Calculated properties

compound, system, functional, remark, result
free-standing brookite TiO₂(001) slab with 6 cation layers, "top and bottom surfaces each with 2 HCl added per 50 Å², Miller indices of the 9.2 × 5.4 × 5.1 Å cell", r2SCAN+rVV10, not checked against measurements, "interlayer spacing between cation layers 1 and 2 (numbered from the surface, averaged over both faces) 2.542 Å; interlayer spacing between cation layers 2 and 3 (numbered from the surface, averaged over both faces) 2.572 Å; interlayer spacing between cation layers 3 and 4 (numbered from the surface, averaged over both faces) 2.560 Å"
"slab model of the monoclinic Hf₀.₅Zr₀.₅O₂ (001) surface (P21/c, free-standing, 6 cation layers)", "Hf planes alternating with Zr planes, H₂O coverage: 4 per 27 Å² cell on each face", r2SCAN+rVV10, not checked against measurements; some molecules are loosely bound and turn easily; sensitive to the arrangement of H, "vertical distance from cation layer 1 to cation layer 2, counted from the face where the vacuum level is higher 2.621 Å; vertical distance from cation layer 2 to cation layer 3, counted from the face where the vacuum level is higher 2.597 Å; vertical distance from cation layer 3 to cation layer 4, counted from the face where the vacuum level is higher 2.595 Å; vertical distance from cation layer 4 to cation layer 5, counted from the face where the vacuum level is higher 2.579 Å; vertical distance from cation layer 5 to cation layer 6, counted from the face where the vacuum level is higher 2.562 Å"
"slab model of the monoclinic ZrO₂ (100) surface (P21/c, free-standing, 8 cation layers)", bare surfaces, r2SCAN+rVV10, not checked against measurements, "interlayer spacing between cation layers 1 and 2 (numbered from the surface, averaged over both faces) 2.216 Å; interlayer spacing between cation layers 2 and 3 (numbered from the surface, averaged over both faces) 2.807 Å; interlayer spacing between cation layers 3 and 4 (numbered from the surface, averaged over both faces) 2.261 Å; interlayer spacing between cation layers 4 and 5 (numbered from the surface, averaged over both faces) 2.805 Å"
"slab model of the monoclinic HfO₂ (1̄11) surface (P21/c, free-standing, 5 cation layers)", 1x2 slab supercell without adsorbates, r2SCAN+rVV10, not checked against measurements, "interlayer spacing between cation layers 1 and 2 (numbered from the surface, averaged over both faces) 3.150 Å; interlayer spacing between cation layers 2 and 3 (numbered from the surface, averaged over both faces) 3.140 Å"
isolated AlN(112̄0) slab of 10 cation planes built from the P6_3mc wurtzite phase, bare surfaces, r2SCAN+rVV10, not checked against measurements, "interlayer spacing between cation layers 1 and 2 (numbered from the surface, averaged over both faces) 1.318 Å; interlayer spacing between cation layers 2 and 3 (numbered from the surface, averaged over both faces) 1.611 Å; interlayer spacing between cation layers 3 and 4 (numbered from the surface, averaged over both faces) 1.536 Å; interlayer spacing between cation layers 4 and 5 (numbered from the surface, averaged over both faces) 1.557 Å; interlayer spacing between cation layers 5 and 6 (numbered from the surface, averaged over both faces) 1.548 Å"